We ran r2SCAN meta-GGA on a neutral Si vacancy (site 2 of 4) in Si2CGe [Pmc21] (32-atom cell) and found that its density of electronic states g(E) within roughly 0.4 eV on either side of the Fermi level is 0.147 states/eV per atom.
When VSn<sub>2</sub>TaSe<sub>8</sub> [P2/m] is calculated with DFT-LDA, the density of electronic states g(E) within roughly 0.4 eV on either side of the Fermi level is 0.538 states/eV per atom, the near-E<sub>F</sub> spin polarization is 31.05 % and the maximum local spin moment is 0.864 Bohr magnetons.
We ran r2SCAN+SOC on the Zr<sub>W</sub> defect (site 2 of 3) in W<sub>3</sub>MoCrN<sub>5</sub> [P3m1] (1/12 substitution) and found that its density of electronic states g(E) within roughly 0.4 eV on either side of the Fermi level is 0.617 states/eV per atom.
When ScTi<sub>3</sub>Ni<sub>8</sub> [R3m] is calculated with DFT (PBEsol), the density of electronic states g(E) within roughly 0.4 eV on either side of the Fermi level is 1.158 states/eV per atom.
When the Ga<sub>As</sub> defect (site 1 of 3) in La<sub>2</sub>RhCo<sub>3</sub>As<sub>4</sub> [C222] (1/12 substitution) is calculated with DFT (PBEsol), the density of electronic states g(E) within roughly 0.4 eV on either side of the Fermi level is 0.658 states/eV per atom, the near-E<sub>F</sub> spin polarization is 4.97 %, the total spin moment m<sub>s</sub> of the cell is 2.427 Bohr magnetons and the maximum local spin moment is 0.724 Bohr magnetons.
When Cr substituting for V in ZrVN2 [I41/amd] (1 in 8) is calculated with HSE06 hybrid DFT (remark: not the ground state), the density of electronic states g(E) within roughly 0.4 eV on either side of the Fermi level is 0.216 states/eV per atom, the near-E<sub>F</sub> spin polarization is 7.44 %, the total spin moment m<sub>s</sub> of the cell is 17.45 Bohr magnetons and the maximum local spin moment is 2.577 Bohr magnetons.
When a neutral copper vacancy in AlZnCu2Te4 [I-42m] (32 atoms/cell) is calculated with HSE06 hybrid DFT, the density of electronic states g(E) within roughly 0.4 eV on either side of the Fermi level is 0.458 states/eV per atom.
When the Al<sub>Mo</sub> defect (next to 5 Se and 1 Te) in NbMo<sub>3</sub>Se<sub>7</sub>Te [P1] (1/6 substitution) is calculated with rVV10, the density of electronic states g(E) within roughly 0.4 eV on either side of the Fermi level is 0.573 states/eV per atom.